amorphous In-Ga-Zn oxide (In:Ga:Zn = 3:1:1), Ga atom (neighbours O at 1.86, 1.87, 1.88 and 1.89 Å; nearest metal Ga at 2.98 Å; 3.97 Å from the defect) at an O vacancy holding one H (charge 0; as H on metal; the missing O was bonded to 2 In, 1 Ga and 1 Zn; nearest metals In at 2.0 Å, In at 2.1 Å, In at 2.5 Å, Zn at 2.6 Å and Ga at 3.2 Å) by HSE06 on r2SCAN geometries (remark: not checked against measurements; a learned potential made the glass; this method's Ga and In couplings were 30 to 70% too small in two measured radicals; the isotropic part lacks core polarization; this form is never the stable one in HSE06) → isotropic ⁶⁹Ga hyperfine interaction A_iso 45.2 MHz, ⁶⁹Ga hyperfine tensor eigenvalue closest to zero 41.8 MHz, ⁶⁹Ga hyperfine coupling Ayy (intermediate-magnitude principal value) 42.0 MHz, principal ⁶⁹Ga hyperfine coupling constant of largest magnitude 51.7 MHz
cubic ZrN (zirconium nitride) [Fm-3m], zinc interstitial defect by r²SCAN (remark: not checked against measurements; it pushes an atom of N off its site) → dissolution energy of Zn, referenced to bulk Zn 7.92 eV
the reaction cyclo[CH2CH2CH2CH2CH2CH2CH2CH2]* → cyclo[CH2CH2CH2CH2CH2CH2CH2CH]* + H* on Rh(111) by harmonic transition-state theory on optB88-vdW//rev-vdW-DF2 (remark: the same calculation in rev-vdW-DF2 missed its lab check on barriers) → log10(kf/s⁻¹) at 200 °C 6.0, log10(kf/s⁻¹) at 300 °C 7.2, log10(kf/s⁻¹) at 400 °C 8.1, log10(k_rev/s⁻¹) at 300 °C, per site at unit coverages 8.6, log10 of the reactive sticking probability at 300 °C -0.7
cubic RuAl (ruthenium aluminide) [Pm-3m], unsupported Ø 0.57 nm nanowire with [110] axial orientation, made, 8 atoms per repeat, as Al4Ru4, 300 K, current along the wire by PBEsol + non-self-consistent spin-orbit coupling on rescaled r2SCAN geometries (remark: not checked against measurements; functionals differ widely on its moments; its moments gain little, and may vanish with more k-points; very sensitive to the Fermi level; run without spin, though it may be magnetic) → ballistic conductance at E − EF = -0.2 eV 2.00 G₀, ballistic conductance at E − EF = -0.1 eV 1.92 G₀, ballistic conductance at E − EF = +0.1 eV 3.31 G₀, ballistic conductance at E − EF = +0.2 eV 3.02 G₀